Simulation summary

compound & space group & system & method & density of states N(E) averaged over approximately EF ± 0.4 eV [states/eV per atom] \\
\hline
cubic Cu₂ZnZr₃ & Fd3̄m & neutral O at an interstitial site, calculated in a cell of 24 atoms & DFT-LDA & 0.943 \\